First-principles data

| Formula | Space group | System | Functional | ⁹¹Zr nuclear quadrupole coupling constant (NQCC) [MHz] | Spin density integrated over the atom's Voronoi cell [electrons] |
|---|---|---|---|---|---|
| monoclinic ZrO2 | P21/c | La on Zr's site next to N on O's site, charge +1, spin 1/2, on the O site with 3 Zr at a mean 2.09 Å, about C1 symmetry, nucleus: Zr with 6 O at 2.06 to 2.29 Å and 1 N at 2.31 Å, 2.31 Å from the atom with the most spin | r2SCAN on HSE06 geometries | 35.1 | -0.009 |